Simulation summary

1. In-doped m-HfO₂ (P21/c), 6.25 cat% In, with 1.56% compensating O vacancies, Hf₃₀In₂O₆₃ SQS supercell, one configuration, matched to the polar phase's (111) plane at -2% biaxial strain, own lowest-energy orientation: r2SCAN (remark: not checked against measurements; the monoclinic phase is strongly distorted) energy relative to the polar Pca21 film -9.2 meV per formula unit
2. alpha-gallium nitride, lithium-iron pair (Liᵢ–Fe_Ga), charge 0, Cs symmetry, local vibrational mode: the 6th highest of 6, in a phonon gap: r2SCAN (remark: its lab check passed, but had no case like this) isotope shift of the harmonic wavenumber (⁶Li in place of ⁷Li at the defect's Li) 28.1 cm-1
3. w-aluminum nitride, antimony incorporated on the nitrogen sublattice (Sb_N), charge +1, spin 1/2, about C3v symmetry, nucleus: Al with 3 N at 1.86 to 1.87 Å and 1 Sb at 2.39 Å, 2.39 Å from the atom with the most spin, mean of 3 alike: r2SCAN on HSE06 geometries quadrupole coupling eQVzz/h of ²⁷Al 6.33 MHz, net spin on the atom (in its Voronoi cell) 0.016 electrons
4. monoclinic zirconia, silver incorporated on the zirconium sublattice (Ag_Zr), charge +2, spin 1/2, about C1 symmetry, nucleus: O with 1 Ag at 2.02 Å and 2 Zr at 2.18 to 2.26 Å, 2.63 Å from the atom with the most spin: PBEsol on HSE06 geometries (remark: a lower, rearranged state exists) isotropic ¹⁷O hyperfine coupling a -6.38 MHz, axial ¹⁷O hyperfine coupling b (A∥ = a + 2b) -11.9 MHz, quadrupole coupling eQVzz/h of ¹⁷O -10.1 MHz, net spin on the atom (in its Voronoi cell) 0.080 electrons
5. Ti diffusion along the Σ5 (210)[001] symmetric tilt grain boundary in fcc Ir: r2SCAN (remark: this method missed its lab check) energy of the substitutional Ti above the most stable state of Ti there 0.00 eV, energy of the pair of substitutional Ti and a vacancy on Ir sites above the most stable state of Ti there 1.28 eV, energy of the Ti interstitial or interstitialcy above the most stable state of Ti there 1.74 eV
6. gas-phase dissociative electron attachment e⁻ + GaCpCl2 → GaCpCl + Cl⁻: CCSD(T)//ωB97X-D3(BJ) (remark: not checked against measurements) thermochemical threshold energy at 0 K 0.63 eV
7. amorphous mixed oxide of indium, gallium and zinc in the atomic proportions 3:2:1, O atom (bonded to 1 In, 1 Ga and 1 Zn; to 1 In, 1 Ga and 2 Zn without the defect; 3.68 Å from the defect) at interstitial H (charge +1; as a hydroxyl; nearest metals Ga at 2.5 Å, In at 2.6 Å, Ga at 2.6 Å, In at 2.7 Å and In at 2.8 Å): r2SCAN (remark: such values missed their lab check; a learned potential made the glass) quadrupole coupling C_Q of ¹⁷O 4.40 MHz, field-gradient asymmetry η 0.72
8. the gas-phase abstraction RuH2(PF3)4 + OH → RuH(PF3)4 + H2O: r2SCAN-D4//ωB97X-D3(BJ) (remark: the same calculation in ωB97M-V missed its lab check on transition metals' reaction enthalpies) reaction enthalpy at 298 K -165.3 kJ/mol
9. V_O with 2 N substituting for 2 adjacent O, near the amorphous La₂O₃/amorphous SiO₂ interface, at a depth of 1.8 Å in amorphous La₂O₃ from interface 1: TASK (remark: one site in one model; the glass itself may hold the carrier; the defect moves or rebonds away from this site; includes a wider rearrangement of the stack; the same calculation in HSE06 missed its lab check) transition level above valence band of amorphous La2O3 (0/-2) 4.19 eV
10. the reaction Ru(EtCp)2(g) + 1/2 [Al(N(CH3)2)3]2(g) → RuAl(s) + 2 cyclo[C(CHCH3)CHCHCHCH](g) + 3 CH3NCH2(g) + 5/2 H2(g): r2SCAN+rVV10//rev-vdW-DF2 (remark: this method missed its lab check, putting depositions too far uphill) electronic reaction energy 7.24 eV, reaction free energy with each gas at 1 bar (200 °C) 1.76 eV, reaction free energy with each gas at 1 bar (300 °C) 0.80 eV, reaction free energy with each gas at 1 bar (400 °C) -0.16 eV
11. short-circuited Rh(001)/PbZr₀.₅Ti₀.₅O₃(001)/Rh(001) capacitor with a tetragonal P4mm film, 16 cation planes thick, ending in (Zr,Ti)O2 below and PbO above, ordered alloy, fcc Rh strained to fit the film, single domain, polarized away from the top interface, planes counted from the interface that the polarization points away from: r2SCAN+rVV10 (remark: not checked against measurements; the electrode is strained by up to 6.0%; an interface reacted) out-of-plane polar cation-anion offset in cation plane 1 0.89 Å, out-of-plane polar cation-anion offset in cation plane 2 0.38 Å, out-of-plane polar cation-anion offset in cation plane 3 0.44 Å, out-of-plane polar cation-anion offset in cation plane 4 0.34 Å, out-of-plane polar cation-anion offset in cation plane 5 0.46 Å, out-of-plane polar cation-anion offset in cation plane 6 0.34 Å
12. OH- and NH-covered beta-phase Si₃N₄(0001) (6.0 and 6.0 per nm², respectively), Hf atom (in C12H33HfN4; bonded to 4 N, and to O of the surface) of reacted Hf(NEtMe)4 (turned into C12H33HfN4 (with H from the slab, on O)), adsorbed at an areal density of 0.67/nm²: PBEsol ΔSCF on r2SCAN+rVV10 geometries (remark: not checked against measurements; the surface is metastable, as it has a lower form; other products may be lower; less sure for a transition metal in a compound) core-level Hf 4f7/2 binding-energy shift (relative to Hf bonded to 4 N in gaseous Hf(NEtMe)4) 1.17 eV
13. non-crystalline Ga-Zn oxide of metal composition Ga:Zn = 2:1, Ga atom (bonded to 4 O; 3.59 Å from the defect) at an O vacancy (charge +2; the missing O was bonded to 2 Ga and 1 Zn; nearest metals Zn at 1.8 Å, Ga at 2.1 Å, Ga at 2.6 Å, Zn at 3.0 Å and Ga at 3.3 Å): r2SCAN (remark: such values missed their lab check; a learned potential made the glass) quadrupole coupling C_Q of ⁷¹Ga -19.8 MHz, field-gradient asymmetry η 0.09
14. hydroxylated m-HfO₂(1̄11) slab with 2.3 singly coordinated and 2.3 bridge-bonded OH groups per nm² of surface, Cl atom (bonded to Hf of the surface; accepting an H bond from O) of reacted GeCl4 (split into Cl3Ge (on Hf and O) and Cl (on Hf)), adsorbed at an areal density of 0.76/nm²: r2SCAN ΔSCF on r2SCAN+rVV10 geometries (remark: not checked against measurements; other products may be lower) core-level Cl 2p3/2 binding-energy shift (relative to Cl bonded to Ge in gaseous GeCl4) -3.63 eV, initial-state part of the Cl 2p3/2 shift (relative to Cl bonded to Ge in gaseous GeCl4) -2.46 eV, final-state (screening) part of the Cl 2p3/2 shift (relative to Cl bonded to Ge in gaseous GeCl4) -1.17 eV
15. amorphous mixed oxide of indium, gallium and zinc in the atomic proportions 1:1:2, O atom (neighbours Ga at 1.84 Å (which has 4 O), Zn at 1.91 Å (4 O), Zn at 1.93 Å (4 O)), quenched sample no. 5, free of defects, convolved with a 1 eV broadening function, energies calibrated on the observed peak of ZnO: LAK with a full core hole on r2SCAN geometries (remark: not checked against measurements; a learned potential made the glass) peak cross-section of the O K-edge absorption (the only peak) 1.00 Mb
16. Rh(hfac)(CO)2 adsorbed on Rh(211) precovered with 5.6 CO per nm², 1.78 nm² cell, hfac: hexafluoroacetylacetonate: rev-vdW-DF2 net Bader charge on the adsorbate -0.56 e, work function change on adsorption 0.00 eV, highest harmonic wavenumber of the adsorbate 2991 cm-1
17. amorphous mixed oxide of indium, gallium and zinc in the atomic proportions 4:1:1, O atom (bonded to 4 In at 2.10 to 2.25 Å), quenched structure 7, no defects: r2SCAN (remark: such values missed their lab check; a learned potential made the glass) quadrupole coupling C_Q of ¹⁷O -2.24 MHz, field-gradient asymmetry η 0.83
18. germanium vacancy (V_Ge) near the interface of SiO₂ with (001)-oriented Si₀.₅Ge₀.₅ biaxially strained to match silicon, 9.0 Å from interface 2 on the Si₀.₅Ge₀.₅ side, at a site with 2 Ge and 2 Si nearest neighbours: r2SCAN (remark: one site in one model; one charge is only metastable; a nearby site is lower; a lower state of another sort isn't counted; the defect moves or rebonds away from this site; not converged with the cell's size; the same calculation in HSE06 missed its lab check) transition level above valence band of Si0.5Ge0.5 (-2/-3) 0.81 eV
19. monoclinic (P21/c) HfO2 with Sr on 6.25% of the cation sites and W on 6.25% of the cation sites, stress-free, one quasi-random Hf28Sr2W2O64 cell: LDA mean static permittivity (at fixed strain) 19.0, lowest principal static permittivity (at fixed strain) 15.5, middle principal static permittivity (at fixed strain) 20.0, highest principal static permittivity (at fixed strain) 21.7
20. Si₀.₅Ge₀.₅(100)-2×1 with one F saturating the dangling bond of each dimer atom, etch step F2(g) → F (on a further Si) + F (on the site's neighbour Ge and a further Ge), with the surface's Ge-Ge parted (the first reaction of F2 near the Si-Ge back bond of (*Ge)2(*GeF)SiF), at a site with one Si that starts bonded to F at 1.59, Ge at 2.38, Ge at 2.39 and Ge at 2.46 Å, 1.22 nm² cell: RPBE//r2SCAN+rVV10 (remark: r2SCAN+rVV10 missed its lab check on barriers; another bond may react more easily; one random arrangement of the alloy) activation barrier (from the adsorbed state) 0.08 eV, transition-state energy (relative to the separated reactants) 0.33 eV, reverse barrier 4.83 eV, overall barrier (largest rise from any state to a later one) 0.33 eV
21. zinc-blende gallium arsenide [F4̄3m, no. 216], tin-nitrogen pair (Sn_Ga–N_As), 0 charge state, S = 1/2, near-C3v symmetry: HSE06 net spin on all the As atoms 0.40 electrons, net spin on all the Ga atoms 0.20 electrons, net spin on all the N atoms 0.21 electrons, net spin on all the Sn atoms 0.20 electrons
22. near-interface Si dangling bond (three N neighbours) with an extra S, SiO₂ on Si₃N₄, at a depth of 6.8 Å in amorphous Si₃N₄ from interface 1: HSE06 (remark: one site in one model; a metastable level; a lower structure may be missing; the passivant also bonds to other atoms; this method missed its lab check) transition level above valence band of amorphous Si3N4 (-2/-3) 2.63 eV
23. aqueous cleavage of the Ga-O bond of Ga(OH)2(H2O)-OSn(OH)3 (a cluster model of an oxide of In, Ga, Zn or Sn, such as IGZO or ITO) by oxalic acid, 1 M etchant, 3 more waters treated explicitly, bond from the metal to the incoming group forms first: B3LYP-D4/C-PCM (remark: this method missed its lab check; the metal has fewer neighbors than in many solids, so may react far more easily than its film; the metal may hold too few waters; ωB97M-V's barriers on metals are below measured ones; forms with a further bridge, which can be much lower, were left out) Gibbs energy rise at 25 °C (between the two points that set ωB97M-V's barrier) 49.3 kJ/mol
24. zinc-blende AlAs [F-43m], C on As's site next to a vacancy of As, charge +2, Cs symmetry, local vibrational mode: the 2nd highest of 8: RPBE at r2SCAN's lattice (remark: the structure may be metastable in r2SCAN) harmonic wavenumber (64-site cell, one k-point) 631 cm-1